Simulation summary

Within HSE06 on r2SCAN geometries, the 24 Ga atoms in amorphous In-Ga oxide (In:Ga = 2:1) (defect-free, quenched sample 1) (remark: such values missed their lab check; a learned potential made the glass) is found to have a mean abs(C_Q) of Ga-71 over all sites of 18.7 MHz, an average absolute ⁷¹Ga NQCC (C_Q) across the 15 sites bonded to 4 O atoms of 18.7 MHz and an average absolute ⁷¹Ga NQCC (C_Q) across the 9 sites bonded to 5 O atoms of 18.7 MHz.
The 8 Ga atoms in amorphous indium gallium zinc oxide with an atomic ratio of In:Ga:Zn = 5:1:3 (defect-free, quenched sample 4) was studied in HSE06 on r2SCAN geometries (remark: such values missed their lab check; a learned potential made the glass), where its mean abs(C_Q) of Ga-71 over all sites equals 15.3 MHz and its average absolute ⁷¹Ga NQCC (C_Q) across the 6 sites bonded to 4 O atoms equals 15.4 MHz.
Within HSE06 on r2SCAN geometries, the 16 Ga atoms in amorphous In-Ga-Zn oxide (In:Ga:Zn = 4:2:3) (defect-free, quenched sample 3) (remark: such values missed their lab check; a learned potential made the glass) is found to have a mean abs(C_Q) of Ga-71 over all sites of 15.9 MHz, an average absolute ⁷¹Ga NQCC (C_Q) across the 12 sites bonded to 4 O atoms of 15.6 MHz and an average absolute ⁷¹Ga NQCC (C_Q) across the 4 sites bonded to 5 O atoms of 16.7 MHz.
The 24 Ga atoms in amorphous InGaZnO₄ quenched at 270 K/ps (defect-free, quenched sample 6) was studied in r2SCAN meta-GGA (remark: such values missed their lab check; a learned potential made the glass), where its mean abs(C_Q) of Ga-71 over all sites equals 16.5 MHz, its average absolute ⁷¹Ga NQCC (C_Q) across the 18 sites bonded to 4 O atoms equals 17.4 MHz and its average absolute ⁷¹Ga NQCC (C_Q) across the 5 sites bonded to 5 O atoms equals 15.5 MHz.
Within r2SCAN meta-GGA, the 18 Ga atoms in amorphous indium gallium zinc oxide with an atomic ratio of In:Ga:Zn = 2:1:1 (defect-free, quenched sample 4) (remark: such values missed their lab check; a learned potential made the glass) is found to have a mean abs(C_Q) of Ga-71 over all sites of 13.9 MHz, an average absolute ⁷¹Ga NQCC (C_Q) across the 11 sites bonded to 4 O atoms of 14.5 MHz and an average absolute ⁷¹Ga NQCC (C_Q) across the 6 sites bonded to 5 O atoms of 12.6 MHz.
Within r2SCAN with semicore states, the 28 Ga atoms in amorphous In-Ga-Zn oxide (In:Ga:Zn = 2:2:1) (defect-free, quenched sample 6) (remark: such values missed their lab check; a learned potential made the glass) is found to have a mean abs(C_Q) of Ga-71 over all sites of 17.6 MHz, an average absolute ⁷¹Ga NQCC (C_Q) across the 19 sites bonded to 4 O atoms of 17.9 MHz and an average absolute ⁷¹Ga NQCC (C_Q) across the 9 sites bonded to 5 O atoms of 17.0 MHz.
The 36 Ga atoms in amorphous In-Ga-Zn oxide (In:Ga:Zn = 1:3:2) (defect-free, quenched sample 7) was studied in r2SCAN meta-GGA (remark: such values missed their lab check; a learned potential made the glass), where its mean abs(C_Q) of Ga-71 over all sites equals 14.4 MHz, its average absolute ⁷¹Ga NQCC (C_Q) across the 28 sites bonded to 4 O atoms equals 14.5 MHz and its average absolute ⁷¹Ga NQCC (C_Q) across the 8 sites bonded to 5 O atoms equals 13.7 MHz.
The 12 Ga atoms in amorphous indium gallium zinc oxide with an atomic ratio of In:Ga:Zn = 2:1:3 (defect-free, quenched sample 2) was studied in LAK on r2SCAN geometries (remark: such values missed their lab check; a learned potential made the glass), where its mean abs(C_Q) of Ga-71 over all sites equals 13.8 MHz, its average absolute ⁷¹Ga NQCC (C_Q) across the 9 sites bonded to 4 O atoms equals 12.3 MHz and its average absolute ⁷¹Ga NQCC (C_Q) across the 3 sites bonded to 5 O atoms equals 18.2 MHz.